transition-state theory on HSE06-D3(BJ)//r2SCAN+rVV10 gives (cyclopentadienyl)tris(dimethylamido)hafnium adsorbed on amorphous Ta2O5 with 4.7 OH per nm² (1.27 nm² cell, gas at 10 Pa) (remark: not checked against measurements; one patch of a glass that a learned potential made; the slab has a lower form) a log10 of the equilibrium fractional coverage by the intact molecule at 250 °C, ignoring reactions of -0.1. transition-state theory on rev-vdW-DF2//r2SCAN+rVV10 gives MoO2Br2 adsorbed on clean Cu(111) (0.88 nm² supercell, gas pressure 10 Pa) (remark: this method missed its lab check on desorption) a log10 of the equilibrium fractional coverage by the intact molecule at 250 °C, ignoring reactions of -3.4.